[r²SCAN+rVV10] NiPSe₄ (space group C2/m): elastic constant C11 = 41.5 GPa, elastic constant C12 = 16.1 GPa, elastic constant C13 = 37.3 GPa, elastic constant C22 = 143 GPa, elastic constant C23 = 41.7 GPa, elastic constant C33 = 111 GPa
[r2SCAN] Ag₂AsS₂ (space group C2/m): elastic constant C11 = 49.8 GPa, elastic constant C12 = 31.4 GPa, elastic constant C13 = 33.9 GPa, elastic constant C22 = 73.9 GPa, elastic constant C23 = 55.3 GPa, elastic constant C33 = 92.4 GPa
[r2SCAN] MgCN2 (space group I-42d): elastic constant C11 = 62.1 GPa, elastic constant C12 = 36.5 GPa, elastic constant C13 = 80.8 GPa, elastic constant C33 = 219 GPa, elastic constant C44 = 20.3 GPa, elastic constant C66 = 10.0 GPa
[r2SCAN] barium bromate (space group C2/c): elastic constant C11 = 65.5 GPa, elastic constant C12 = 21.3 GPa, elastic constant C13 = 14.4 GPa, elastic constant C22 = 21.6 GPa, elastic constant C23 = 8.5 GPa, elastic constant C33 = 56.7 GPa
[r²SCAN+rVV10] BaY₂Se₄ (space group Pnma): elastic constant C11 = 87.6 GPa, elastic constant C12 = 32.1 GPa, elastic constant C13 = 35.3 GPa, elastic constant C22 = 104 GPa, elastic constant C23 = 42.8 GPa, elastic constant C33 = 100 GPa
[r2SCAN] Ta₆WRh (space group Pm-3): elastic constant C11 = 405 GPa, elastic constant C12 = 147 GPa, elastic constant C44 = 74.7 GPa
[r²SCAN+rVV10] RbTl₅Cl₆ (space group C2/m): elastic constant C46 = 9.9 GPa
[r²SCAN+rVV10] indium monochloride (space group Cmcm): elastic constant C44 = 13.1 GPa, elastic constant C55 = 18.4 GPa, elastic constant C66 = 7.9 GPa